With r²SCAN+rVV10, we obtain for ThK₂Sb₂O₆ (P3̄m1) an electron density of states mass of 1.6 m_e, an effective density of conduction states at 300 K of 5.3e+19 per cm³, a distance to the next conduction band of 0.81 eV, a hole mass of 2.6 m_e, a hole density of states mass of 7.1 m_e and an effective density of valence states at 300 K of 4.8e+20 per cm³.